Calculated properties

Within r2SCAN+rVV10, Sb2Se3 (space group R-3m) is found to have an electron affinity of an isolated layer of 4.81 eV, a layer thickness between outermost atomic planes of 6.87 Å, a single-layer strain on separation from the parent crystal of -0.4 %, an interlayer distance in the bulk crystal of 9.66 Å and a distance of closest approach between atoms of different layers of 3.66 Å.
Within r2SCAN+rVV10, rhombohedral Cu2OsCl6 (space group R-3, rhombohedral) is found to have an electron affinity of an isolated layer of 5.63 eV, a layer thickness between outermost atomic planes of 2.78 Å, an interlayer distance in the bulk crystal of 5.69 Å and a distance of closest approach between atoms of different layers of 3.52 Å.
Within r2SCAN+rVV10, rhombohedral PbBi2Se2S2 (space group R-3m, rhombohedral) is found to have an electron affinity of an isolated layer of 4.97 eV, a layer thickness between outermost atomic planes of 10.28 Å, a single-layer strain on separation from the parent crystal of -0.3 %, an interlayer distance in the bulk crystal of 13.08 Å and a distance of closest approach between atoms of different layers of 3.70 Å.
Within r2SCAN+rVV10, monoclinic MgSiS3 (space group P21/m, monoclinic) is found to have an electron affinity of an isolated layer of 4.16 eV, a layer thickness between outermost atomic planes of 7.51 Å, a single-layer strain on separation from the parent crystal of 0.0 %, an interlayer distance in the bulk crystal of 10.21 Å and a distance of closest approach between atoms of different layers of 3.63 Å.
Within r2SCAN+rVV10, SnO (space group Cmce) is found to have an electron affinity of an isolated layer of 3.06 eV, a layer thickness between outermost atomic planes of 2.77 Å, an interlayer distance in the bulk crystal of 6.07 Å and a distance of closest approach between atoms of different layers of 3.98 Å.
triclinic BaBi2F12 (space group P-1, triclinic) was studied in r2SCAN+rVV10, where its electron affinity of an isolated layer equals 7.33 eV, its layer thickness between outermost atomic planes equals 8.24 Å, its interlayer distance in the bulk crystal equals 8.79 Å and its distance of closest approach between atoms of different layers equals 2.73 Å.
Within r2SCAN+rVV10, NiPS3 (space group R-3) is found to have an electron affinity of an isolated layer of 4.59 eV, a layer thickness between outermost atomic planes of 3.06 Å, a single-layer strain on separation from the parent crystal of 0.0 %, an interlayer distance in the bulk crystal of 6.34 Å and a distance of closest approach between atoms of different layers of 3.80 Å.
Rb2ZrBr8 (space group C2/m) was studied in r2SCAN+rVV10, where its electron affinity of an isolated layer equals 4.84 eV, its layer thickness between outermost atomic planes equals 3.67 Å, its interlayer distance in the bulk crystal equals 5.49 Å and its distance of closest approach between atoms of different layers equals 3.76 Å.